DFT (PBE) gives HfTa$_{3}$Si$_{2}$Ge$_{2}$ (space group Pm) a mean distance from the Ta site to its 7 nearest neighbours of 2.699 Å.